Simulation summary

* ferroelectric Pca2_1 Hf0.5Zr0.5O2(001) film sandwiched between Mo(110) electrodes under short-circuit conditions, 8 cation planes thick, ordered alloy, bcc Mo strained to fit the film, abrupt single-domain model, polarization counted from cubic fluorite, polarized from bottom to top, with one O vacancy between cation planes 6 and 7 from the bottom, on a site that is threefold in the bulk, one per 79 Å², neutral cell, planes counted from the interface that the polarization points away from: r2SCAN+rVV10 (remark: not checked against measurements) defect-induced Δ(E_band − EF) in cation plane 7 -0.01 eV, defect-induced Δ(E_band − EF) in cation plane 8 0.00 eV
* short-circuited TiN(111)/Hf0.5Zr0.5O2(001)/TiN(111) capacitor with a polar Pca2_1 film and Ti-terminated electrodes, 8 cation planes thick, ordered alloy, rock-salt TiN strained to fit the film, abrupt single-domain model, polarization counted from cubic fluorite, polarized from bottom to top, with one O vacancy in the outermost layer at the top interface, one per 79 Å², neutral cell, planes counted from the interface that the polarization points away from: r2SCAN+rVV10 (remark: not checked against measurements; the film became distorted at an interface) defect-induced Δ(E_band − EF) in cation plane 7 0.00 eV, defect-induced Δ(E_band − EF) in cation plane 8 0.11 eV
* ferroelectric orthorhombic (Pca2_1) Hf0.5Zr0.5O2(001) sandwiched between IrAl(110) electrodes under short-circuit conditions, 8 cation planes thick, ordered alloy, CsCl-type IrAl strained to fit the film, abrupt single-domain model, polarization counted from cubic fluorite, polarized from bottom to top, with one O moved from the film's outermost layer into the electrode at the bottom interface, one per 79 Å², neutral cell, planes counted from the interface that the polarization points away from: r2SCAN+rVV10 (remark: not checked against measurements) defect-induced Δ(E_band − EF) in cation plane 7 -0.09 eV, defect-induced Δ(E_band − EF) in cation plane 8 -0.05 eV